With DFT-LDA, we obtain for Cs₂SeN₂ (space group R3̄m) a lowest zone-centre optic mode frequency (negative when imaginary) of 65.53 cm^-1. With r2SCAN+D3(BJ), we obtain for NaH₂N (space group P4̄2₁m) (ε_biax = -1.5% in the (001) plane, all other strains zero) a lowest zone-centre optic mode frequency (negative when imaginary) of 151.2 cm^-1.